First-principles data

* L21 InPd2Sc: r²SCAN average DOS within approximately ±0.4 eV of the Fermi level 0.493 states/eV per atom